Calculated properties

- karrooite (MgTi2O5) [Cmcm]: HSE06 lattice thermal conductivity in its best direction at 300 K by the Boltzmann equation in HSE06 10.94 W/(m K)
- NiMgNd2O6 [No. 14], temperature: 300: HSE06 lattice thermal conductivity in its best direction at 300 K by the Boltzmann equation in HSE06 6.10 W/(m K), mean lattice thermal conductivity with one isotope of each element at 300 K by the Boltzmann equation in HSE06 5.57 W/(m K), share of the heat-carrying phonons' scattering that is by four-phonon collisions at 300 K by the Boltzmann equation in HSE06 4.5 %, free path beyond which half of the heat is carried at 300 K by the Boltzmann equation in HSE06 78.1 nm, lattice thermal conductivity along a at 300 K by the Boltzmann equation in HSE06 6.07 W/(m K), lattice thermal conductivity along b at 300 K by the Boltzmann equation in HSE06 5.10 W/(m K)
- AlCa3As3 [No. 62]: HSE06 lattice thermal conductivity in its best direction at 300 K by the Boltzmann equation in HSE06 3.48 W/(m K)
- ZnBeTe2 [I-42d], temperature: 300: HSE06 lattice thermal conductivity in its best direction at 300 K by the Boltzmann equation in HSE06 16.47 W/(m K), mean lattice thermal conductivity with one isotope of each element at 300 K by the Boltzmann equation in HSE06 17.11 W/(m K), share of the heat-carrying phonons' scattering that is by four-phonon collisions at 300 K by the Boltzmann equation in HSE06 9.1 %, free path beyond which half of the heat is carried at 300 K by the Boltzmann equation in HSE06 189.4 nm, lattice thermal conductivity along a at 300 K by the Boltzmann equation in HSE06 16.47 W/(m K), lattice thermal conductivity along b at 300 K by the Boltzmann equation in HSE06 16.47 W/(m K)